Within r2SCAN+rVV10, I₂Sr (space group Pnma, No. 62) is found to have a C11 of 33.0 GPa, a C12 of 13.2 GPa, a C13 of 12.6 GPa, a C22 of 24.7 GPa, a C23 of 12.2 GPa and a C33 of 41.6 GPa.
Within DFT (r2SCAN), Ba2Pd2In3 (space group C2/m) is found to have a C11 of 67.3 GPa, a C12 of 39.3 GPa, a C13 of 27.6 GPa, a C22 of 80.1 GPa, a C23 of 49.7 GPa and a C33 of 78.8 GPa.
Within r2SCAN+U, Ca₃Mn₂O₁₂W₂ (space group P1, No. 1) is found to have a C11 of 227 GPa, a C12 of 94.4 GPa, a C13 of 91.6 GPa, a C22 of 236 GPa, a C23 of 93.8 GPa and a C33 of 299 GPa.
Sr2CaPt (space group Pnma) was studied in DFT (r2SCAN), where its C11 equals 55.8 GPa, its C12 equals 19.8 GPa, its C13 equals 21.0 GPa, its C22 equals 35.5 GPa, its C23 equals 12.1 GPa and its C33 equals 47.6 GPa.
Within DFT (r2SCAN), AsS₅Sc₆ (space group C2/m, No. 12) is found to have a C44 of 82.2 GPa, a C55 of 81.4 GPa, a C66 of 60.5 GPa, a C15 of -28.7 GPa, a C25 of 29.3 GPa and a C35 of -0.7 GPa.
Within DFT (r2SCAN), Rb2CdPb (space group Cmcm) is found to have a C44 of 12.6 GPa, a C55 of 5.0 GPa and a C66 of 3.3 GPa.
SrGe7P12 (space group R-3) was studied in DFT (r2SCAN), where its C11 equals 111 GPa, its C12 equals 22.3 GPa, its C13 equals 23.8 GPa, its C33 equals 85.9 GPa, its C44 equals 29.8 GPa and its C14 equals -1.3 GPa.
Within DFT (r2SCAN), CoNa₃O₂ (space group P4₂/mnm, No. 136) is found to have a C11 of 67.1 GPa, a C12 of 47.2 GPa, a C13 of 21.0 GPa, a C33 of 80.5 GPa, a C44 of 6.9 GPa and a C66 of 31.8 GPa.
Cs2Ba3Cu2Sb2S10 (space group C2/m) was studied in r2SCAN+rVV10, where its C44 equals 21.0 GPa, its C55 equals 18.6 GPa, its C66 equals 17.1 GPa, its C15 equals -3.4 GPa, its C25 equals -1.4 GPa and its C35 equals -6.3 GPa.
Within DFT (r2SCAN), CaLaPd2 (space group Amm2) is found to have a C44 of 21.0 GPa, a C55 of 33.5 GPa and a C66 of 26.3 GPa.
CaAg4Ge2 (space group Cmmm) was studied in DFT (r2SCAN), where its C11 equals 116 GPa, its C12 equals 72.1 GPa, its C13 equals 38.6 GPa, its C22 equals 113 GPa, its C23 equals 71.7 GPa and its C33 equals 117 GPa.
Sr2LaCu3O7 (space group Pmmm) was studied in DFT (r2SCAN), where its C11 equals 217 GPa, its C12 equals 115 GPa, its C13 equals 74.4 GPa, its C22 equals 248 GPa, its C23 equals 74.0 GPa and its C33 equals 216 GPa.
Within DFT (r2SCAN), Cs4KLiGa2F12 (space group R-3m) is found to have a C11 of 57.4 GPa, a C12 of 24.3 GPa, a C13 of 23.6 GPa, a C33 of 66.4 GPa, a C44 of 14.9 GPa and a C14 of -1.0 GPa.
La3RhAl (space group C2/m) was studied in DFT (r2SCAN), where its C11 equals 62.0 GPa, its C12 equals 18.8 GPa, its C13 equals 36.0 GPa, its C22 equals 87.8 GPa, its C23 equals 34.4 GPa and its C33 equals 58.0 GPa.
CGe₂Ru₂Y₂ (space group C2/m, No. 12) was studied in DFT (r2SCAN), where its C46 equals 0.9 GPa.
KP₂SbSe₆ (space group P2₁, No. 4) was studied in r2SCAN+rVV10, where its C44 equals 16.7 GPa, its C55 equals 13.0 GPa, its C66 equals 10.4 GPa, its C15 equals 2.0 GPa, its C25 equals -0.5 GPa and its C35 equals 2.7 GPa.
Within DFT (r2SCAN), Ag₃Al₄ (space group C2/m, No. 12) is found to have a C46 of 9.6 GPa.
As₅Pd₆Sr₂ (space group I4/mmm, No. 139) was studied in DFT (r2SCAN), where its C11 equals 155 GPa, its C12 equals 59.1 GPa, its C13 equals 78.5 GPa, its C33 equals 143 GPa, its C44 equals 36.4 GPa and its C66 equals 24.6 GPa.
Within DFT (r2SCAN), O₆RuSr₂Y (space group P2₁/c, No. 14) is found to have a C11 of 232 GPa, a C12 of 129 GPa, a C13 of 93.8 GPa, a C22 of 233 GPa, a C23 of 80.3 GPa and a C33 of 278 GPa.
B₂MgO₆Ra₂ (space group R-3m, No. 166) was studied in DFT (r2SCAN), where its C11 equals 206 GPa, its C12 equals 105 GPa, its C13 equals 45.2 GPa, its C33 equals 93.6 GPa, its C44 equals 18.2 GPa and its C14 equals 16.0 GPa.
Within DFT (r2SCAN), Sc4Ru2ZnSn (space group R-3m) is found to have a C11 of 179 GPa, a C12 of 93.3 GPa, a C13 of 83.8 GPa, a C33 of 179 GPa, a C44 of 38.7 GPa and a C14 of -9.3 GPa.
Within DFT (r2SCAN), IrLaZn₁₁ (space group C2/m, No. 12) is found to have a C46 of -1.0 GPa.
Within DFT (r2SCAN), Ag₂F₈Zn (space group P2₁/c, No. 14) is found to have a C44 of 17.1 GPa, a C55 of 37.4 GPa, a C66 of 5.8 GPa, a C15 of -0.8 GPa, a C25 of -0.8 GPa and a C35 of 14.3 GPa.
MoPt₆Zn (space group P4/mmm, No. 123) was studied in DFT (r2SCAN), where its C11 equals 358 GPa, its C12 equals 205 GPa, its C13 equals 207 GPa, its C33 equals 345 GPa, its C44 equals 116 GPa and its C66 equals 121 GPa.
SrAg3In9 (space group C2/m) was studied in DFT (r2SCAN), where its C44 equals 5.2 GPa, its C55 equals 13.5 GPa, its C66 equals 7.0 GPa, its C15 equals -3.1 GPa, its C25 equals 0.7 GPa and its C35 equals -1.2 GPa.
C₄H₉Cl₃Sn (space group P2₁/m, No. 11) was studied in r2SCAN+rVV10 (remark: elastically unstable), where its C46 equals 3.5 GPa.
MnInF3 (space group P-1) was studied in r2SCAN+U+rVV10, where its C11 equals 79.3 GPa, its C12 equals 35.7 GPa, its C13 equals 37.3 GPa, its C22 equals 74.4 GPa, its C23 equals 28.1 GPa and its C33 equals 36.7 GPa.
Within r2SCAN+U, GeMgNiO₄ (space group Imma, No. 74) is found to have a C11 of 330 GPa, a C12 of 108 GPa, a C13 of 137 GPa, a C22 of 337 GPa, a C23 of 133 GPa and a C33 of 305 GPa.
Within DFT (r2SCAN), AuCa₂Si₃ (space group Fmmm, No. 69) is found to have a C44 of 36.4 GPa, a C55 of 76.5 GPa and a C66 of 36.0 GPa.
Al₃Ti₂ (space group Fdd2, No. 43) was studied in DFT (r2SCAN), where its C44 equals 78.9 GPa, its C55 equals 87.2 GPa and its C66 equals 57.4 GPa.
PdSSn (space group Pca2₁, No. 29) was studied in DFT (r2SCAN), where its C11 equals 191 GPa, its C12 equals 63.3 GPa, its C13 equals 59.9 GPa, its C22 equals 196 GPa, its C23 equals 55.3 GPa and its C33 equals 195 GPa.
AgMoO₆Ta (space group P-31c, No. 163) was studied in DFT (r2SCAN), where its C11 equals 222 GPa, its C12 equals 147 GPa, its C13 equals 36.9 GPa, its C33 equals 69.0 GPa, its C44 equals 15.1 GPa and its C15 equals 1.1 GPa.